DFT results

Formula  Space group  System  Theory  V/N [Å³ per atom]
LiNaTaNbSe$_{6}$  Cm  1:1 superlattice  DFT (r2SCAN)  34.4
AgScS$_{2}$  I-42d  -  DFT (PBEsol)  23.2